{"compound": "monoclinic Al4AsP3", "space_group": "Cm", "system": "-2.4% uniaxial strain parallel to [010]", "method": "r²SCAN", "lattice constant a [Å]": 12.98, "lattice constant b [Å]": 3.812, "lattice constant c [Å]": 6.814, "density [g/cm³]": 2.754, "mean distance to the nearest neighbour [Å]": 2.368, "shortest distance from As to its first shell of neighbours [Å]": 2.413}
{"compound": "trigonal GaGe2SbTe5", "space_group": "P3m1", "method": "rVV10", "density of states within about 0.2 eV of the Fermi level [states/eV per atom]": 0.328}
{"compound": "Cd4HgS5", "space_group": "P3m1", "method": "HSE06@PBE", "calculated band gap [eV]": 1.5}
{"compound": "tetragonal C4Ni4Tm", "space_group": "P42/n", "method": "PBE", "lattice constant a [Å]": 6.926, "lattice constant c [Å]": 3.819}
{"compound": "SnReS2Se2", "space_group": "P3m1", "method": "r²SCAN", "remark": "doubtful: it includes the strain energy of another functional's geometry", "formation energy [eV/atom]": -0.1}
{"compound": "Cd2Sn2AsP3", "space_group": "P1", "method": "PBE", "volume [Å³/atom]": 27}
{"compound": "hexagonal AlC3Ta4", "space_group": "P63/mmc", "method": "PET-OMat-S (machine-learned potential)", "formation energy [eV/atom]": -0.6}
{"compound": "Cu2PbGeS4", "space_group": "I-4", "method": "PBEsol", "remark": "doubtful", "mean electronic relative permittivity": 11.10, "long-wavelength refractive index (mean over directions)": 3.331}